Simulation summary

* wurtzite GaP, Mg$_{\mathrm{Ga}}$ center, in the growth that favours it most: r²SCAN with HSE06 band edges formation energy (charge 0, Fermi level at VBM) 1.34 eV, formation energy (charge -1, Fermi level at VBM) 1.40 eV
* B$_2$CS (#122), Si$_{\mathrm{B}}$ center, in the growth that favours it most: r²SCAN with HSE06 band edges formation energy (charge +1, Fermi level at VBM) 1.08 eV, formation energy (charge 0, Fermi level at VBM) 3.23 eV
* Bi2Se3 (C2/m), Bi on Se's site, site 4i at 0.43 0 0.14, in the growth that favours it most: r²SCAN+rVV10 with HSE06 band edges formation energy (charge +1, Fermi level at VBM) 0.23 eV, formation energy (charge 0, Fermi level at VBM) 1.07 eV
* La3InO6 (Cmc21), Mg on La's site, site 8b at 0.2 0.39 0.04, in the growth that favours it most: r²SCAN with HSE06 band edges (remark: further charges may be stable) formation energy (charge +1, Fermi level at VBM) 1.02 eV, formation energy (charge 0, Fermi level at VBM) 2.66 eV, formation energy (charge -1, Fermi level at VBM) 3.83 eV
* GaS (P-6m2), Ga vacancy, site 2h at 1/3 2/3 0.42, in the growth that favours it most: r²SCAN+rVV10 with HSE06 band edges (remark: further charges may be stable) formation energy (charge +1, Fermi level at VBM) 3.27 eV, formation energy (charge 0, Fermi level at VBM) 2.99 eV, formation energy (charge -1, Fermi level at VBM) 3.10 eV
* NaYRuH$_6$ (#216), Vac$_{\mathrm{Ru}}$ center, in the growth that favours it most: r²SCAN with HSE06 band edges formation energy (charge +2, Fermi level at VBM) 0.11 eV, formation energy (charge +1, Fermi level at VBM) 2.99 eV, formation energy (charge 0, Fermi level at VBM) 4.48 eV, formation energy (charge -2, Fermi level at VBM) 10.11 eV
* ordered CdSnSb$_{0.5}$P$_{1.5}$ (#5), Vac$_{\mathrm{Sn}}$ center, in the growth that favours it most: r²SCAN+rVV10 with HSE06 band edges formation energy (charge +2, Fermi level at VBM) 1.64 eV, formation energy (charge +1, Fermi level at VBM) 1.79 eV, formation energy (charge 0, Fermi level at VBM) 1.17 eV, formation energy (charge -1, Fermi level at VBM) 2.45 eV, formation energy (charge -2, Fermi level at VBM) 3.42 eV
* Ba$_3$(BO$_3$)P (#194), Be$_{\mathrm{B}}$ center, in the growth that favours it most: r²SCAN with HSE06 band edges formation energy (charge 0, Fermi level at VBM) 1.31 eV, formation energy (charge -1, Fermi level at VBM) 1.36 eV